{"compound": "Ta2NbVO10", "space_group": "Pm", "method": "PET-OMat-S (machine-learned potential)", "remark": "doubtful: the cell and its end members may not have kept one structure", "alloy formation enthalpy from the P2/m parent compounds TaNbO5 and TaVO5 [meV per atom]": 16.88}